Within r2SCAN shifted to the HSE06 gap + spin-orbit coupling, RbLuPo2 in R-3m is found to have a theoretical onset above band gap of 0.57 eV, an onset of direct absorption at 10 per μm of 1.98 eV, a direct absorption at 589 nm of 21 per μm and an efficiency of an ideal solar cell 0.5 μm thick by direct absorption of 18.6 %.
Within r2SCAN+U, MnSn2NbO8 in Cmmm is found to have a sizes of spin moments (with spin-orbit coupling, Mn) of 3.38 μB.
Within r2SCAN+rVV10, C₄H₉FeN₂O₂S in C2/m is found to have a nearest neighbours (H–C) of 1.09 Å, a nearest neighbours (N–O) of 1.17 Å, a nearest neighbours (C–C) of 1.51 Å, a nearest neighbours (N–Fe) of 1.64 Å and a nearest neighbours (C–S) of 1.88 Å.
Within r2SCAN, G-phase Al₁₆Co₇Hf₆ is found to have a site moments (Hf) of 0.22 μB.